First-principles data

compound, case, method, shortest B-C distance (center to ligand) [Å], longest B-C distance (center to ligand) [Å], smallest C-B-C angle [degrees], largest C-B-C angle [degrees]
gaseous BMe2Ph, name: dimethyl(phenyl)borane, ωB97X-D3(BJ), 1.572, 1.578, 118, 121